DFT results

tetragonal Pt2 Si1 [I4/mmm, no. 139], +5.4% [110]/[001] shear strain by optB88-vdW → density of states within about 0.2 eV of the Fermi level 0.246 states/eV per atom, mean Fermi velocity 10.81 10⁵ m/s, energy relative to the unstrained cell 6.595 meV/atom, shear stress 2.344 GPa
orthorhombic Ga1 In4 P4 Sb1 [Imm2, no. 44], at p = 3 GPa by DFT-HSE06 → lowest optical phonon at the zone centre (negative if imaginary) 36.40 cm⁻¹
tetragonal Co1 Pd7 [I4/mmm, no. 139] by EAM (force field) (remark: without LO-TO splitting) → top optical phonon 225 cm⁻¹
CsNdS2 [P63/mmc], -3% biaxial strain in the (0001) plane by PBEsol+SOC → largest spin moment on one atom 2.857 μB, largest orbital moment on one atom, in size 1.904 μB
tetragonal Ag1 Pd2 V1 [P4/mmm, no. 123] by PET-OMat-S (machine-learned potential) → shear modulus (Hill average) 50.67 GPa, Young's modulus (Hill average) 134.9 GPa, elastic constant C11 220.6 GPa, elastic constant C12 62.00 GPa, elastic constant C13 112.5 GPa, elastic constant C33 181.7 GPa
tetragonal C1 N1 Nb1 W1 [I41md, no. 109] by rev-vdW-DF2 → density of states within about 0.2 eV of the Fermi level 0.476 states/eV per atom
rhombohedral H6 Hg1 Ru1 Sr1 [R3m, no. 160] by DFT-HSE06 → density 6.394 g/cm³, mean distance to the nearest neighbour 1.840 Å, lattice constant a 5.003 Å, lattice constant c 14.21 Å, mean distance from the Hg site to its 9 nearest neighbours 2.462 Å
monoclinic Ca3 Ge1 O8 Sr3 [C2/m, no. 12], (001) in-plane biaxial strain of -3% by DFT-PBEsol → energy relative to the unstrained cell 22.02 meV/atom, mean in-plane stress, positive in tension -8.332 GPa
Zr2MoPd [P4/mmm], on the lattice of Ti2MoPd by vdW-DF3-opt1 → calculated band gap 0.00 eV
monoclinic Pt1 S2 Se1 Sn1 Te1 [C2/m, no. 12], uniaxially strained by -1.2% along [010] by HSE06+D3(BJ) → calculated band gap 1.09 eV
rhombohedral Cd1 Hg4 Se1 Te4 [R3m, no. 160], (11-20) in-plane biaxial strain of +4.5% by DFT-PBEsol → volume 34.9 Å³ per atom
trigonal Co2 Ge2 In1 [P-3m1, no. 164] by SevenNet-l3i5 (machine-learned potential) (remark: without LO-TO splitting) → top optical phonon 313 cm⁻¹